Simulation summary

* Al5NAs2PSb [Cm]: LAK (remark: doubtful: it includes the strain energy of another functional's geometry) Al₅NAs₃Sb–Al₅NP₃Sb mixing energy (Cm endmembers as reference) -1.749 meV atom⁻¹